[TASK on r2SCAN geometries] Ga-substituted ZnSe (F-43m, 1.56% Ga occupancy on the Zn site, 3.4×10²⁰ cm⁻³), periodic dopants in the neutral charge state, lattice vectors of the r2SCAN-relaxed undoped host, spin-orbit effects omitted (remark: not checked against measurements; its carriers are neither clearly free nor bound): mean energy of the minority-spin Ga s level in the conduction band (above the valence band edge) = 3.60 eV, bottom of the minority-spin Ga s level in the conduction band (above the valence band edge) = 3.45 eV, top of the minority-spin Ga s level in the conduction band (above the valence band edge) = 3.70 eV, filling of the minority-spin Ga s level in the conduction band = 0.0 %, share on Ga of the minority-spin Ga s level in the conduction band = 29 %